{"formula": "Ga2AlAs2Sb", "sg": "I-4m2", "xc": "DFT-PBE", "theoretical minimum vertical band gap [eV]": 0.174}
{"formula": "beta-Sn", "sg": "I41/amd", "case": "(110) surface, 8.4 Å film", "xc": "WC", "work function [eV]": 4.43, "measured": "Sn (I41/amd): work function 4.43 eV (contact potential difference)"}
{"formula": "TiNbN2", "sg": "Pmm2", "case": "C substituting for N (next to 4 Nb and 2 Ti), 12.5% C", "xc": "DFT-PBE", "density of electronic states g(E) within roughly 0.4 eV on either side of the Fermi level [states/eV per atom]": 0.628}
{"formula": "ordered Hf0.25Zr0.75", "sg": "P63/mmc", "xc": "WC", "density of electronic states g(E) within roughly 0.4 eV on either side of the Fermi level [states/eV per atom]": 1.032}